Computed values

DFT-PBEsol predicts that Tl2Pd3S2 in R-3m has an intrinsic (phonon-limited) resistivity along the easy transport direction at 300 K of 53.36 micro-ohm cm, a ratio of the largest to the smallest principal resistivity of 1.01, an electron-phonon resistivity at 77 K in the Ziman approximation of 10.52 micro-ohm cm, a phonon-limited (1/ρ)(dρ/dT) at T = 300 K of 0.35 % per K, a Drude scattering time τ at 300 K of 10.5 fs and a Drude plasma frequency ωp from PBEsol of 2.94 eV.

DFT-PBEsol predicts that BiHgNa in F-43m has an intrinsic (phonon-limited) resistivity along the easy transport direction at 300 K of 19.22 micro-ohm cm, a ratio of the largest to the smallest principal resistivity of 1.00 and an electrical resistivity of a square nanowire 8 nm wide at 300 K of 77.5 micro-ohm cm.